Crystal, Space group, Case, Functional, Remark, Binding energy (positive if they attract) [eV]
Cu, Fm-3m, "Rh-C pair (Rh on Cu's site and interstitial C), 108-site supercell, 1.87 Å apart, sharing 4 host neighbours, C beside 5 Cu", RPBE on rescaled r2SCAN geometries, not checked against measurements, 0.553